Compound; Method; Result
TiN gate on 1.9 nm HfO2 with a 0.7 nm SiO2 interfacial layer, 3 N in the oxygen plane and 4 Ga in the plane of contact; drift-diffusion with the PBEsol/HSE06 barrier; VT 0.536 V
TaC gate on 2.5 nm HfO2 with a 0.5 nm SiO2 interfacial layer, 3 C in the oxygen plane and 2 W in the plane of contact; VASP (PBE); "VT 0.441 V; log₁₀(J_gate) -6.70 A/cm²; channel charge density 3.93 10¹²/cm²; Φm,eff 4.65 eV"
TiC on 1.8 nm HfO2 and 0.74 nm SiO2, cap plane with 1 Sc, contact plane with 4 Pt; our DFT code (LDA); "VT 1.31 V; channel charge density 3.97e-11 10¹²/cm²; Φm,eff 5.52 eV; work of separation (WoS) 1.53 J m-2"
MoC/HfO2/SiO2 MOS structure (t_HfO2 = 2.1 nm, t_SiO2 = 0.7 nm) containing 3 oxygen-plane and 4 contact-plane vacancies plus 3 second-plane N; VASP (PBE); "VT -0.228 V; log₁₀(J_gate) -2.84 A/cm²; channel charge density 14.3 10¹²/cm²; Φm,eff 3.98 eV"